Simulation summary

| formula | case | functional | remark | ΔE‡ (from the adsorbed state) [eV] | E_TS relative to the separated reactants [eV] |
|---|---|---|---|---|---|
| amorphous HfO2 slab terminated by 6.7 F per nm² | reaction Hf(NMe2)4 → Hf(NMe2)3* + NMe2* (Hf(NMe2)4 = tetrakis(dimethylamido)hafnium), 1.19 nm² of surface per supercell | HSE06-D3(BJ)//r²SCAN+rVV10 | r2SCAN+rVV10 missed its lab check on barriers; a lower path may exist; one patch of a glass that a learned potential made; the saddle may be that of another motion; the slab has a lower form | 1.32 | -1.61 |
| α-cristobalite SiO2(101) surface with 4.9 Cl atoms per nm² | reaction Cl* + Hf(NEtMe)4 → NEtMe* + HfCl(NEtMe)3 (Hf(NEtMe)4 = tetrakis(ethylmethylamido)hafnium), 1.63 nm² of surface per supercell | r²SCAN+rVV10 | this method missed its lab check on barriers; a lower path may exist | 0.89 | 0.19 |